Computed values

| Compound | System | Method | Remark | Vacuum level shift relative to the unmodified surface, referenced to the electrostatic potential deep in the slab [eV] |
|---|---|---|---|---|
| Ge(111):H with one H on every top-layer Ge atom, after uptake of 0.8 HF per nm² | 1.25 nm² cell | HSE06//r2SCAN+rVV10 | a rebuilt layer, which a real surface needn't reach; r2SCAN+rVV10 missed its lab check on level shifts | 0.52 |